Simulation summary

* Nb$_{5}$Mo$_{3}$C$_{4}$ (No. 8): optB88-vdW (remark: doubtful: it includes the strain energy of another functional's geometry) enthalpy of mixing ΔH$_{mix}$ from the P$\bar{3}$m1 end members Mo$_{2}$C and Nb$_{2}$C -30.79 meV atom⁻¹